h-BN, defect pair of a N-on-B antisite defect and the H interstitial (N_B–H_i), at the measured lattice, charge 0, spin 1/2, about Cs symmetry, nucleus: B with 3 N at 1.42 to 1.46 Å, 2.92 Å from the atom with the most spin, mean of 2 alike by r2SCAN on HSE06 geometries → quadrupole coupling eQVzz/h of ¹¹B 3.78 MHz, net spin on the atom (in its Voronoi cell) 0.005 electrons